binary-encounter-Bethe (BEB) theory on Hartree-Fock orbitals with an ωB97M-V threshold run on gaseous Ta(NtBu)(NEt2)2, name: (tert-butylimido)bis(diethylamido)tantalum (remark: not checked against measurements; Hartree-Fock's electronic state may differ from DFT's) finished: total electron-impact ionization cross section at 50 eV = 40.4 Å², total electron-impact ionization cross section at 70 eV = 42.9 Å², total electron-impact ionization cross section at 100 eV = 41.9 Å², total electron-impact ionization cross section at 200 eV = 33.3 Å², total electron-impact ionization cross section at 500 eV = 19.5 Å², total electron-impact ionization cross section at 1000 eV = 11.8 Å²
binary-encounter-Bethe (BEB) theory on Hartree-Fock orbitals with an ωB97M-V threshold run on gaseous CoCp(CNMe), name: (cyclopentadienyl)(methyl isocyanide)cobalt (remark: not checked against measurements; Hartree-Fock's electronic state may differ from DFT's) finished: total electron-impact ionization cross section at 50 eV = 18.4 Å², total electron-impact ionization cross section at 70 eV = 19.7 Å², total electron-impact ionization cross section at 100 eV = 19.5 Å², total electron-impact ionization cross section at 200 eV = 16.0 Å², total electron-impact ionization cross section at 500 eV = 9.75 Å², total electron-impact ionization cross section at 1000 eV = 6.02 Å²
binary-encounter-Bethe (BEB) theory on Hartree-Fock orbitals with an ωB97M-V threshold run on gaseous GeH(NMe2)2, name: bis(dimethylamido)hydridogermanium (remark: not checked against measurements) finished: total electron-impact ionization cross section at 50 eV = 18.2 Å², total electron-impact ionization cross section at 70 eV = 19.2 Å², total electron-impact ionization cross section at 100 eV = 18.6 Å², total electron-impact ionization cross section at 200 eV = 14.7 Å², total electron-impact ionization cross section at 500 eV = 8.54 Å², total electron-impact ionization cross section at 1000 eV = 5.16 Å²
binary-encounter-Bethe (BEB) theory on Hartree-Fock orbitals with an ωB97M-V threshold run on gaseous Sn(iPr)(NMe2)2, name: bis(dimethylamido)(isopropyl)tin (remark: not checked against measurements) finished: total electron-impact ionization cross section at 50 eV = 26.3 Å², total electron-impact ionization cross section at 70 eV = 27.7 Å², total electron-impact ionization cross section at 100 eV = 26.8 Å², total electron-impact ionization cross section at 200 eV = 21.1 Å², total electron-impact ionization cross section at 500 eV = 12.3 Å², total electron-impact ionization cross section at 1000 eV = 7.40 Å²
binary-encounter-Bethe (BEB) theory on Hartree-Fock orbitals with an ωB97M-V threshold run on gaseous RuCp(dmpd), name: (cyclopentadienyl)(2,4-dimethylpentadienyl)ruthenium (remark: not checked against measurements; Hartree-Fock's electronic state may differ from DFT's) finished: total electron-impact ionization cross section at 50 eV = 31.6 Å², total electron-impact ionization cross section at 70 eV = 33.4 Å², total electron-impact ionization cross section at 100 eV = 32.5 Å², total electron-impact ionization cross section at 200 eV = 25.8 Å², total electron-impact ionization cross section at 500 eV = 15.2 Å², total electron-impact ionization cross section at 1000 eV = 9.22 Å²
binary-encounter-Bethe (BEB) theory on Hartree-Fock orbitals with an ωB97M-V threshold run on gaseous Mo(NtBu), name: (tert-butylimido)molybdenum (remark: not checked against measurements; Hartree-Fock's electronic state may differ from DFT's; a ground state's spin is unsure) finished: total electron-impact ionization cross section at 50 eV = 16.5 Å², total electron-impact ionization cross section at 70 eV = 17.2 Å², total electron-impact ionization cross section at 100 eV = 16.6 Å², total electron-impact ionization cross section at 200 eV = 13.1 Å², total electron-impact ionization cross section at 500 eV = 7.71 Å², total electron-impact ionization cross section at 1000 eV = 4.68 Å²
binary-encounter-Bethe (BEB) theory on Hartree-Fock orbitals with an ωB97M-V threshold run on gaseous Hf(NMe2)3(NEtMe), name: tris(dimethylamido)(ethylmethylamido)hafnium (remark: not checked against measurements; Hartree-Fock's electronic state may differ from DFT's) finished: total electron-impact ionization cross section at 50 eV = 35.9 Å², total electron-impact ionization cross section at 70 eV = 38.2 Å², total electron-impact ionization cross section at 100 eV = 37.4 Å², total electron-impact ionization cross section at 200 eV = 29.8 Å², total electron-impact ionization cross section at 500 eV = 17.5 Å², total electron-impact ionization cross section at 1000 eV = 10.6 Å²
binary-encounter-Bethe (BEB) theory on Hartree-Fock orbitals with an ωB97M-V threshold run on gaseous AlMe(NMe2), name: (dimethylamido)(methyl)aluminium (remark: not checked against measurements) finished: total electron-impact ionization cross section at 50 eV = 13.7 Å², total electron-impact ionization cross section at 70 eV = 14.2 Å², total electron-impact ionization cross section at 100 eV = 13.6 Å², total electron-impact ionization cross section at 200 eV = 10.5 Å², total electron-impact ionization cross section at 500 eV = 6.05 Å², total electron-impact ionization cross section at 1000 eV = 3.64 Å²
binary-encounter-Bethe (BEB) theory on Hartree-Fock orbitals with an ωB97M-V threshold run on gaseous Ta(NtBu)(NMe2)3, name: (tert-butylimido)tris(dimethylamido)tantalum (remark: not checked against measurements; Hartree-Fock's electronic state may differ from DFT's) finished: total electron-impact ionization cross section at 50 eV = 37.5 Å², total electron-impact ionization cross section at 70 eV = 40.1 Å², total electron-impact ionization cross section at 100 eV = 39.2 Å², total electron-impact ionization cross section at 200 eV = 31.3 Å², total electron-impact ionization cross section at 500 eV = 18.4 Å², total electron-impact ionization cross section at 1000 eV = 11.2 Å²
binary-encounter-Bethe (BEB) theory on Hartree-Fock orbitals with an ωB97M-V threshold run on gaseous HfCl(NH2)2, name: diamidochlorohafnium (remark: not checked against measurements; Hartree-Fock's electronic state may differ from DFT's) finished: total electron-impact ionization cross section at 50 eV = 12.3 Å², total electron-impact ionization cross section at 70 eV = 12.9 Å², total electron-impact ionization cross section at 100 eV = 12.4 Å², total electron-impact ionization cross section at 200 eV = 9.78 Å², total electron-impact ionization cross section at 500 eV = 5.72 Å², total electron-impact ionization cross section at 1000 eV = 3.46 Å²
binary-encounter-Bethe (BEB) theory on Hartree-Fock orbitals with an ωB97M-V threshold run on gaseous Cr(PF3)3, name: tris(trifluorophosphine)chromium (remark: not checked against measurements; Hartree-Fock's electronic state may differ from DFT's; a ground state's spin is unsure) finished: total electron-impact ionization cross section at 50 eV = 14.2 Å², total electron-impact ionization cross section at 70 eV = 16.8 Å², total electron-impact ionization cross section at 100 eV = 18.0 Å², total electron-impact ionization cross section at 200 eV = 16.6 Å², total electron-impact ionization cross section at 500 eV = 11.0 Å², total electron-impact ionization cross section at 1000 eV = 7.03 Å²
binary-encounter-Bethe (BEB) theory on Hartree-Fock orbitals with an ωB97M-V threshold run on gaseous Al(dmae), name: (2-dimethylaminoethoxo)aluminium (remark: not checked against measurements) finished: total electron-impact ionization cross section at 50 eV = 16.0 Å², total electron-impact ionization cross section at 70 eV = 16.8 Å², total electron-impact ionization cross section at 100 eV = 16.3 Å², total electron-impact ionization cross section at 200 eV = 12.9 Å², total electron-impact ionization cross section at 500 eV = 7.58 Å², total electron-impact ionization cross section at 1000 eV = 4.60 Å²
binary-encounter-Bethe (BEB) theory on Hartree-Fock orbitals with an ωB97M-V threshold run on gaseous Zr(NEtMe)4, name: tetrakis(ethylmethylamido)zirconium (TEMAZ) (remark: not checked against measurements; Hartree-Fock's electronic state may differ from DFT's) finished: total electron-impact ionization cross section at 50 eV = 43.1 Å², total electron-impact ionization cross section at 70 eV = 46.0 Å², total electron-impact ionization cross section at 100 eV = 45.0 Å², total electron-impact ionization cross section at 200 eV = 35.8 Å², total electron-impact ionization cross section at 500 eV = 21.0 Å², total electron-impact ionization cross section at 1000 eV = 12.8 Å²
binary-encounter-Bethe (BEB) theory on Hartree-Fock orbitals with an ωB97M-V threshold run on gaseous SiI(NMe2)2, name: bis(dimethylamido)iodosilicon (remark: not checked against measurements) finished: total electron-impact ionization cross section at 50 eV = 22.4 Å², total electron-impact ionization cross section at 70 eV = 23.3 Å², total electron-impact ionization cross section at 100 eV = 22.3 Å², total electron-impact ionization cross section at 200 eV = 17.3 Å², total electron-impact ionization cross section at 500 eV = 9.97 Å², total electron-impact ionization cross section at 1000 eV = 5.99 Å²
binary-encounter-Bethe (BEB) theory on Hartree-Fock orbitals with an ωB97M-V threshold run on gaseous Mo(cod)(CO)4, name: tetracarbonyl(1,5-cyclooctadiene)molybdenum (remark: not checked against measurements; Hartree-Fock's electronic state may differ from DFT's) finished: total electron-impact ionization cross section at 50 eV = 30.9 Å², total electron-impact ionization cross section at 70 eV = 33.5 Å², total electron-impact ionization cross section at 100 eV = 33.4 Å², total electron-impact ionization cross section at 200 eV = 27.3 Å², total electron-impact ionization cross section at 500 eV = 16.5 Å², total electron-impact ionization cross section at 1000 eV = 10.1 Å²
binary-encounter-Bethe (BEB) theory on Hartree-Fock orbitals with an ωB97M-V threshold run on gaseous ZnMe(NEtMe), name: (ethylmethylamido)(methyl)zinc (remark: not checked against measurements) finished: total electron-impact ionization cross section at 50 eV = 15.3 Å², total electron-impact ionization cross section at 70 eV = 16.3 Å², total electron-impact ionization cross section at 100 eV = 16.1 Å², total electron-impact ionization cross section at 200 eV = 13.1 Å², total electron-impact ionization cross section at 500 eV = 7.99 Å², total electron-impact ionization cross section at 1000 eV = 4.97 Å²
binary-encounter-Bethe (BEB) theory on Hartree-Fock orbitals with an ωB97M-V threshold run on gaseous Ni(CO)2(thf), name: dicarbonyl(tetrahydrofuran)nickel (remark: not checked against measurements; its ionization threshold is unsure; Hartree-Fock's electronic state may differ from DFT's) finished: total electron-impact ionization cross section at 50 eV = 16.5 Å², total electron-impact ionization cross section at 70 eV = 18.6 Å², total electron-impact ionization cross section at 100 eV = 19.2 Å², total electron-impact ionization cross section at 200 eV = 16.7 Å², total electron-impact ionization cross section at 500 eV = 10.7 Å², total electron-impact ionization cross section at 1000 eV = 6.77 Å²
binary-encounter-Bethe (BEB) theory on Hartree-Fock orbitals with an ωB97M-V threshold run on gaseous Nb(OH)4, name: tetrahydroxoniobium (remark: not checked against measurements; Hartree-Fock's electronic state may differ from DFT's) finished: total electron-impact ionization cross section at 50 eV = 9.80 Å², total electron-impact ionization cross section at 70 eV = 11.0 Å², total electron-impact ionization cross section at 100 eV = 11.3 Å², total electron-impact ionization cross section at 200 eV = 9.69 Å², total electron-impact ionization cross section at 500 eV = 6.07 Å², total electron-impact ionization cross section at 1000 eV = 3.77 Å²
binary-encounter-Bethe (BEB) theory on Hartree-Fock orbitals with an ωB97M-V threshold run on gaseous Hf(OMe)3, name: trimethoxohafnium (remark: not checked against measurements; Hartree-Fock's electronic state may differ from DFT's) finished: total electron-impact ionization cross section at 50 eV = 15.9 Å², total electron-impact ionization cross section at 70 eV = 17.2 Å², total electron-impact ionization cross section at 100 eV = 17.1 Å², total electron-impact ionization cross section at 200 eV = 14.0 Å², total electron-impact ionization cross section at 500 eV = 8.46 Å², total electron-impact ionization cross section at 1000 eV = 5.18 Å²
binary-encounter-Bethe (BEB) theory on Hartree-Fock orbitals with an ωB97M-V threshold run on gaseous HfF2(NH3), name: amminedifluorohafnium (remark: not checked against measurements; Hartree-Fock's electronic state may differ from DFT's; the spin-orbit correction may lower a closed shell slightly too much) finished: total electron-impact ionization cross section at 50 eV = 9.09 Å², total electron-impact ionization cross section at 70 eV = 9.61 Å², total electron-impact ionization cross section at 100 eV = 9.49 Å², total electron-impact ionization cross section at 200 eV = 7.85 Å², total electron-impact ionization cross section at 500 eV = 4.83 Å², total electron-impact ionization cross section at 1000 eV = 3.00 Å²
binary-encounter-Bethe (BEB) theory on Hartree-Fock orbitals with an ωB97M-V threshold run on gaseous Al(NEt2)2, name: bis(diethylamido)aluminium (remark: not checked against measurements) finished: total electron-impact ionization cross section at 50 eV = 27.2 Å², total electron-impact ionization cross section at 70 eV = 28.8 Å², total electron-impact ionization cross section at 100 eV = 28.0 Å², total electron-impact ionization cross section at 200 eV = 22.1 Å², total electron-impact ionization cross section at 500 eV = 12.9 Å², total electron-impact ionization cross section at 1000 eV = 7.77 Å²
binary-encounter-Bethe (BEB) theory on Hartree-Fock orbitals with an ωB97M-V threshold run on gaseous Ti(NMe2)(OH)2, name: (dimethylamido)dihydroxotitanium (remark: not checked against measurements; Hartree-Fock's electronic state may differ from DFT's) finished: total electron-impact ionization cross section at 50 eV = 13.6 Å², total electron-impact ionization cross section at 70 eV = 14.8 Å², total electron-impact ionization cross section at 100 eV = 14.7 Å², total electron-impact ionization cross section at 200 eV = 12.2 Å², total electron-impact ionization cross section at 500 eV = 7.38 Å², total electron-impact ionization cross section at 1000 eV = 4.53 Å²
binary-encounter-Bethe (BEB) theory on Hartree-Fock orbitals with an ωB97M-V threshold run on gaseous Ru(acac)(cod), name: (acetylacetonato)(1,5-cyclooctadiene)ruthenium (remark: not checked against measurements; Hartree-Fock's electronic state may differ from DFT's) finished: total electron-impact ionization cross section at 50 eV = 35.9 Å², total electron-impact ionization cross section at 70 eV = 38.5 Å², total electron-impact ionization cross section at 100 eV = 37.9 Å², total electron-impact ionization cross section at 200 eV = 30.7 Å², total electron-impact ionization cross section at 500 eV = 18.2 Å², total electron-impact ionization cross section at 1000 eV = 11.1 Å²
binary-encounter-Bethe (BEB) theory on Hartree-Fock orbitals with an ωB97M-V threshold run on gaseous YCp2, name: bis(cyclopentadienyl)yttrium (remark: not checked against measurements; Hartree-Fock's electronic state may differ from DFT's) finished: total electron-impact ionization cross section at 50 eV = 25.9 Å², total electron-impact ionization cross section at 70 eV = 26.7 Å², total electron-impact ionization cross section at 100 eV = 25.6 Å², total electron-impact ionization cross section at 200 eV = 19.9 Å², total electron-impact ionization cross section at 500 eV = 11.5 Å², total electron-impact ionization cross section at 1000 eV = 6.96 Å²
binary-encounter-Bethe (BEB) theory on Hartree-Fock orbitals with an ωB97M-V threshold run on gaseous AlMePh, name: methyl(phenyl)aluminium (remark: not checked against measurements) finished: total electron-impact ionization cross section at 50 eV = 18.4 Å², total electron-impact ionization cross section at 70 eV = 19.0 Å², total electron-impact ionization cross section at 100 eV = 18.2 Å², total electron-impact ionization cross section at 200 eV = 14.1 Å², total electron-impact ionization cross section at 500 eV = 8.10 Å², total electron-impact ionization cross section at 1000 eV = 4.88 Å²
binary-encounter-Bethe (BEB) theory on Hartree-Fock orbitals with an ωB97M-V threshold run on gaseous Hnacnac, name: N,N'-dimethyl-2,4-pentanediimine (enamine) (remark: not checked against measurements) finished: total electron-impact ionization cross section at 50 eV = 20.3 Å², total electron-impact ionization cross section at 70 eV = 21.7 Å², total electron-impact ionization cross section at 100 eV = 21.2 Å², total electron-impact ionization cross section at 200 eV = 16.9 Å², total electron-impact ionization cross section at 500 eV = 9.94 Å², total electron-impact ionization cross section at 1000 eV = 6.03 Å²
binary-encounter-Bethe (BEB) theory on Hartree-Fock orbitals with an ωB97M-V threshold run on gaseous Ti(NMe2)4, name: tetrakis(dimethylamido)titanium (TDMAT) (remark: not checked against measurements; Hartree-Fock's electronic state may differ from DFT's) finished: total electron-impact ionization cross section at 50 eV = 32.9 Å², total electron-impact ionization cross section at 70 eV = 35.0 Å², total electron-impact ionization cross section at 100 eV = 34.3 Å², total electron-impact ionization cross section at 200 eV = 27.4 Å², total electron-impact ionization cross section at 500 eV = 16.2 Å², total electron-impact ionization cross section at 1000 eV = 9.83 Å²
binary-encounter-Bethe (BEB) theory on Hartree-Fock orbitals with an ωB97M-V threshold run on gaseous RuCpCl, name: chloro(cyclopentadienyl)ruthenium (remark: not checked against measurements; Hartree-Fock's electronic state may differ from DFT's) finished: total electron-impact ionization cross section at 50 eV = 17.7 Å², total electron-impact ionization cross section at 70 eV = 18.7 Å², total electron-impact ionization cross section at 100 eV = 18.3 Å², total electron-impact ionization cross section at 200 eV = 14.7 Å², total electron-impact ionization cross section at 500 eV = 8.69 Å², total electron-impact ionization cross section at 1000 eV = 5.28 Å²
binary-encounter-Bethe (BEB) theory on Hartree-Fock orbitals with an ωB97M-V threshold run on gaseous Ru(CO)4(CNMe), name: tetracarbonyl(methyl isocyanide)ruthenium (remark: not checked against measurements; Hartree-Fock's electronic state may differ from DFT's) finished: total electron-impact ionization cross section at 50 eV = 19.0 Å², total electron-impact ionization cross section at 70 eV = 21.0 Å², total electron-impact ionization cross section at 100 eV = 21.3 Å², total electron-impact ionization cross section at 200 eV = 18.0 Å², total electron-impact ionization cross section at 500 eV = 11.1 Å², total electron-impact ionization cross section at 1000 eV = 6.87 Å²
binary-encounter-Bethe (BEB) theory on Hartree-Fock orbitals with an ωB97M-V threshold run on gaseous Fe(O2CH), name: (formato)iron (remark: not checked against measurements; Hartree-Fock's electronic state may differ from DFT's; a ground state's spin is unsure) finished: total electron-impact ionization cross section at 50 eV = 6.75 Å², total electron-impact ionization cross section at 70 eV = 7.39 Å², total electron-impact ionization cross section at 100 eV = 7.52 Å², total electron-impact ionization cross section at 200 eV = 6.55 Å², total electron-impact ionization cross section at 500 eV = 4.24 Å², total electron-impact ionization cross section at 1000 eV = 2.69 Å²
binary-encounter-Bethe (BEB) theory on Hartree-Fock orbitals with an ωB97M-V threshold run on gaseous W(CO)5(CNMe), name: pentacarbonyl(methyl isocyanide)tungsten (remark: not checked against measurements; its ionization threshold is unsure; Hartree-Fock's electronic state may differ from DFT's) finished: total electron-impact ionization cross section at 50 eV = 22.2 Å², total electron-impact ionization cross section at 70 eV = 24.3 Å², total electron-impact ionization cross section at 100 eV = 24.4 Å², total electron-impact ionization cross section at 200 eV = 20.3 Å², total electron-impact ionization cross section at 500 eV = 12.4 Å², total electron-impact ionization cross section at 1000 eV = 7.67 Å²
binary-encounter-Bethe (BEB) theory on Hartree-Fock orbitals with an ωB97M-V threshold run on gaseous AlEt, name: ethylaluminium (remark: not checked against measurements) finished: total electron-impact ionization cross section at 50 eV = 9.69 Å², total electron-impact ionization cross section at 70 eV = 9.69 Å², total electron-impact ionization cross section at 100 eV = 9.00 Å², total electron-impact ionization cross section at 200 eV = 6.71 Å², total electron-impact ionization cross section at 500 eV = 3.76 Å², total electron-impact ionization cross section at 1000 eV = 2.23 Å²